crystal	space group	case	functional	calculated E_g [eV]
Al3SbO7	R3m, No. 160	in the unit cell of Al3PO7	GW (G0W0@HSE06)	4.65
C4H12Br4CuN2	C2/c, No. 15	-	HISS	2.78